{"compound": "methylated amorphous SiO2 as a model for SiOCH, with 2.8 Si–CH3 nm⁻² and 1.4 OH nm⁻²", "system": "ethanol adsorbed, 1.45 nm² cell", "method": "r2SCAN+rVV10", "remark": "not checked against measurements; one patch of a glass that a learned potential made; the slab may have a lower form", "molecular ΔE_ads (negative for binding) [eV]": -0.77}